| Formula | Symmetry | Method | Remark | Result |
|---|---|---|---|---|
| MgFeCrO4 | No. 36 | r2SCAN | - | largest atomic magnetic moment 3.82 μ_B; volume magnetization μ_0M 0.00 T; energy of the lowest non-ferromagnetic order relative to the ferromagnetic state -140 meV per magnetic atom |
| GaCr4S8 | No. 216 | PBE | - | largest atomic magnetic moment 2.23 μ_B; volume magnetization μ_0M 0.00 T; spin polarization ratio at the Fermi energy (absolute value) 0.0 %; energy of the lowest non-ferromagnetic order relative to the ferromagnetic state -14 meV per magnetic atom |
| U2O2Te | No. 164 | r2SCAN | - | largest atomic magnetic moment 2.16 μ_B; volume magnetization μ_0M 0.00 T; spin polarization ratio at the Fermi energy (absolute value) 0.0 %; energy of the lowest non-ferromagnetic order relative to the ferromagnetic state -70 meV per magnetic atom |
| Pr6Fe13Pd | I4/mcm | r2SCAN | 4f moments left out | largest atomic magnetic moment 2.90 μ_B; volume magnetization μ_0M 0.00 T; spin polarization ratio at the Fermi energy (absolute value) 0.0 %; energy of the lowest non-ferromagnetic order relative to the ferromagnetic state -5 meV per magnetic atom |